Calculated properties

formula, space group, functional, remark, formation enthalpy [eV/atom]
Co8 Fe3 Ni2, "C2/m, No. 12", SCAN+rVV10, doubtful: it includes the strain energy of another functional's geometry, -0.06